* Si53C (F-43m): hybrid DFT (HSE06) magnetic moment 0.00 μB/atom
* zinc orthovanadate (Zn3V2O8) (Cmce): r2SCAN+D4 density 4.96 g/cm³, energy above competing phases -11 meV/atom [measured: density = 5000 kg/m³, or 5 g/cm³]
* Sc2SiSe (I4_1/amd): hybrid DFT (HSE06) calculated band gap 0.00 eV
* TaVO5 (P4/n): DFT (r2SCAN) bulk modulus 53 GPa
* Co3Ru (Fm-3m): DFT (r2SCAN) calculated band gap 0.00 eV
* calcite LuBO3 (R-3c), carriers: holes: hybrid DFT (HSE06) hole mass in HSE06, in the lightest direction 1.41 mₑ, hole mass in HSE06, in the heaviest direction 2.58 mₑ, assured density-of-states mass of the holes in HSE06 3.93 mₑ, complexity factor of the holes in HSE06 3.6, assured complexity factor of the holes in HSE06 3.6, least vertical distance from the holes' band to the next, near its edge, in HSE06 0.29 eV
* YHfF7 (P21): DFT (r2SCAN) formation energy -4.27 eV/atom
* Mg7Ag2 (P-3m1): DFT (r2SCAN) bulk modulus 49 GPa